DFT results

| Formula | Symmetry | System | Method | Result |
|---|---|---|---|---|
| Ca3Sn2PbHg3O6Cl6 | Cm | - | PBEsol | mean electronic dielectric constant ε$_{∞}$ 4.824; static refractive index n(0) averaged over directions 2.196 |
| HgGa4As4S | R3m | (11-20) surface, 8.0 Å film | HSE06 | nearest-neighbor distance averaged over all atoms 2.410 angstrom; z$_{max}$ − z$_{min}$ of the slab's atomic positions 6.589 angstrom; min. internuclear distance 2.228 angstrom |